Simulation summary

Co9S8 [I4/mmm], P substituting for S (5-fold site), 1 in 16
functional: r2SCAN
density of states within about 0.4 eV of the Fermi energy: 0.419 states/eV per atom